Crystal, Symmetry, Case, Functional, Remark, Ionization potential [eV], observed
MgVO3, Cmcm, "(010) surface, 15.2 Å film", DFT (r2SCAN), -, 5.22, -
Ag1 Al1 O2 (110), "I-42d, tetragonal", t_film = 5.2 Å, DFT (LDA), -, 6.00, -
Pb1 Te2 (001), "Pa-3, cubic", t_film = 3.8 Å, HLE16, -, 4.96, -
Ba1 N6 (010), "P2_1/m, monoclinic", t_film = 6.5 Å, DFT (r2SCAN), -, 5.29, -
Cs2 F6 K1 Rh1 (110), "Fm-3m, cubic", t_film = 9.6 Å, vdW-DF3-opt2, -, 4.58, -
Ag1 F2 Rb1 (10-10), "R-3m, rhombohedral", t_film = 3.5 Å, DFT (r2SCAN), -, 4.97, -
B2 KF (110), -, t_film = 13.5 Å, DFT (PBEsol), -, 5.48, KF (Fm-3m): ionisation energy 10.44 eV (photoelectric threshold)
RbKZn2P2, P-3m1, "(11-20) surface, 10.1 Å film", DFT (r2SCAN), -, 3.82, -
Ga2 In1 P2 Sb1 (010), "Cm, monoclinic", t_film = 8.2 Å, r2SCAN+D4+SOC, -, 5.28, -
Cd1 S3 Zn2 (100), "Imm2, orthorhombic", t_film = 7.7 Å, rev-vdW-DF2, -, 6.14, -
Cs2 Ge3 Te5 (010), "C2/m, monoclinic", t_film = 8.7 Å, DFT (PBEsol), -, 4.21, -
Ba1 Br2 O6 (010), "C2/c, monoclinic", t_film = 8.1 Å, optPBE-vdW, -, 7.30, -
Cu1 Nb2 O6 (100), "P-1, triclinic", t_film = 10.9 Å, hybrid DFT (HSE06), not the ground state, 7.42, -
Cu2 Hg1 S3 Se1 Si1 (010), "Cm, monoclinic", t_film = 7.8 Å, DFT (PBEsol), -, 5.68, -
Sr3P2, P-3m1, "(10-10) surface, 8.8 Å film", DFT (r2SCAN), -, 3.25, -
Bi1 K1 S1 Te1 (11-20), "R3m, rhombohedral", t_film = 8.6 Å, DFT (PBEsol), -, 4.49, -
Ge2 Mo1 O6 (001), "C2/c, monoclinic", t_film = 10.6 Å, HSEsol, doubtful: this k-mesh is coarse for a metal, 6.66, -
Cl2 Mn1 O2 Sn2, -, 2D form, DFT (PBEsol), -, 4.63, -
F3 In1 Mn1 (100), "C2/m, monoclinic", t_film = 16.2 Å, DFT (PBEsol), not the ground state, 4.20, -
Cd5S2Se3, R3m, "(11-20) surface, 8.5 Å film", BLYP, -, 5.55, -
Ga1 Na1 O2, -, "(010)-oriented film, ca. 7 Å thick, outermost sodium exchanged for copper", DFT (PBEsol), -, 5.72, -
Br7 Nb3 S1, "P3m1, trigonal", "2D form, thickness of 3 layers", DFT (LDA), doubtful, 6.12, -
K1 Li2 Sb1 (010), "Pmmn, orthorhombic", t_film = 14.0 Å, DFT (r2SCAN), -, 3.10, -
Mn1 O6 Pd2, "P-31m, trigonal", "2D form, thickness of 2 layers", rVV10, -, 7.66, -